| Compound | Symmetry | System | Functional | Relative volume change [%] |
|---|---|---|---|---|
| BeCdO2 | I-42d | at 1.5 GPa | r2SCAN | -1.034 |
| CeFeGe3 | I4mm, No. 107 | under an applied pressure of 7.5 GPa | r2SCAN | -5.862 |
| CSe | Pnma, No. 62 | under an applied pressure of 1 GPa | r2SCAN+D3(BJ) | -12.66 |
| Sb2Se2Te | R-3m | at 6 GPa | r2SCAN+D3(BJ) | -10.70 |
| Sn2Ge3S2Se3 | R3m, No. 160 | under an applied pressure of 0.5 GPa | r2SCAN | -2.121 |
| Ta3AlC2 | P6_3/mmc, No. 194 | under an applied pressure of 4 GPa | r2SCAN | -1.628 |
| 1T-PtS2 | - | under an applied pressure of 3 GPa | r2SCAN+D3(BJ) | -7.763 |
| Hf2N2S | P-3m1, No. 164 | under an applied pressure of 6 GPa | r2SCAN | -3.054 |
| TaPO5 | P4/nmm | at 20 GPa | r2SCAN | -9.469 |
| GeSi2 | I4_1/amd, No. 141 | under an applied pressure of 0.5 GPa | r2SCAN | -0.554 |
| SrBi2ZrO6 | R3, No. 146 | under an applied pressure of 4 GPa | r2SCAN | -5.052 |
| WPd3 | I4/mmm | at 10 GPa | r2SCAN | -3.593 |
| AlB2As3 | I-4m2, No. 119 | under an applied pressure of 10 GPa | r2SCAN | -7.412 |
| Sn2Si3C4Ge | R3m | at 4.5 GPa | r2SCAN | -2.923 |
| ordered Mg0.5Zn0.5Se | P-4m2, No. 115 | under an applied pressure of 2 GPa | r2SCAN | -3.140 |
| Co2HfSi2 | I4/mmm, No. 139 | under an applied pressure of 2 GPa | PBEsol | -0.945 |
| InSn | P4/mmm, No. 123 | under an applied pressure of 4 GPa | PBEsol | -6.528 |
| Sc6O | P-31m, No. 162 | under an applied pressure of 2 GPa | r2SCAN | -2.649 |
| trigonal BaSi2 | - | under an applied pressure of 1 GPa | r2SCAN | -1.806 |
| CsMgSbBr6 | P312 | at 6 GPa | r2SCAN | -23.34 |
| r-BN | - | under an applied pressure of 2 GPa | r2SCAN+rVV10 | -4.156 |
| RbKMgH4 | I4mm, No. 107 | under an applied pressure of 10 GPa | r2SCAN | -22.81 |
| LaPdMnGe2 | I-4m2, No. 119 | under an applied pressure of 20 GPa | PBEsol | -12.99 |
| C2BrNO | P-1 | at 1.5 GPa | HSE06+D3 | -15.32 |